Simulation summary

r2SCAN+rVV10 gives monoclinic Cu₂SiS₃ an E_form of -0.56 eV/atom.
r2SCAN+rVV10 gives Sr4Cu3Si [P-6m2] an E_form of -0.20 eV/atom.
HSE06 predicts that Ag₂O₃ (silver(III) oxide) [Fdd2, #43] has an E_form of 0.28 eV/atom. As measured, Ag2O3 (Fdd2) has a formation enthalpy of 33.9 kJ/mol (298 K).
r²SCAN predicts that Cr3Pt5 [Cmmm] has an E_form of -0.40 eV/atom.
r²SCAN gives Heusler Pd2MnAl [Fm-3m] an E_form of -0.72 eV/atom.
GGA-PBEsol gives Y3Ni3Sb4 [I-43d] an E_form of -0.86 eV/atom.
r2SCAN+rVV10 predicts that SrPdPtAs₂ [P2₁/c, #14] has an E_form of -0.82 eV/atom.
r²SCAN predicts that Mg₂Rh₄GaGe [P4/mmm, #123] has an E_form of -0.71 eV/atom.
HSE06+D3 predicts that CaBi2Te4 [R-3m] has an E_form of -0.70 eV/atom.
HSE06 gives CaTi(BO3)2 [R-3] an E_form of -2.93 eV/atom.
r2SCAN+rVV10 gives Cu₂C₆N₅H₄Br [Cc, #9] an E_form of 0.06 eV/atom.
r2SCAN+rVV10 predicts that BiIn2S4 [Imma] has an E_form of -0.55 eV/atom.
r2SCAN+rVV10 gives Nd₂GaSe [Cmcm, #63] an E_form of -1.46 eV/atom.
r2SCAN+rVV10 predicts that RbTlTiO₃ [Cmcm, #63] has an E_form of -2.36 eV/atom.
r²SCAN predicts that LaRuSbO₆ [P312, #149] has an E_form of -2.08 eV/atom.
r²SCAN predicts that Mn₂Co₃Si [Cmmm, #65] has an E_form of -0.33 eV/atom.
r²SCAN predicts that Nd₂Rh₂Pd₄B [P4/mmm, #123] has an E_form of -0.82 eV/atom.
r2SCAN+rVV10 predicts that NaHg₂O₂I [P6₂22, #180] has an E_form of -0.85 eV/atom.
r2SCANh predicts that AgScS₂ [R3m, #160] has an E_form of -1.48 eV/atom.
r²SCAN predicts that chalcopyrite copper aluminum diselenide has an E_form of -0.76 eV/atom.
optB86b-vdW gives Y₃Ge₂ [P4/mbm, #127] an E_form of -0.86 eV/atom.
r2SCAN+rVV10 predicts that NaCuSe₂ [Pnnm, #58] has an E_form of -0.58 eV/atom.
GGA-PBEsol predicts that BaHf(BO₃)₂ [R3̄c, #167] has an E_form of -3.02 eV/atom.
PBE0 gives BaCu₂O₂ [I4₁/amd, #141] an E_form of -1.45 eV/atom.